| formula | symmetry | case | functional | γ_surf [J/m^2] |
|---|---|---|---|---|
| CuBC4N4 | P-43m | (211) surface | DFT-r2SCAN | 0.4 |
| NbI2Br2 | Immm | (112) surface | r2SCAN+rVV10 | 0.2 |
| CaGdPd₂As₂ | P6₃/mmc | (112̄8) surface | DFT-r2SCAN | 1.0 |
| Ba3GeO5 | I4/mcm | (101) surface | DFT-r2SCAN | 0.7 |
| Ca₂PbGe₂ | P4/mbm | (201) surface | DFT-r2SCAN | 0.6 |
| Ti2CuGe4 | Cmcm | (061) surface | DFT-r2SCAN | 1.3 |
| Li₆Y(BO₃)₃ | P2₁/c | (101̄) surface | DFT-r2SCAN | 0.8 |
| LiZn₃Ga | P2₁/m | (001) surface | DFT-r2SCAN | 0.8 |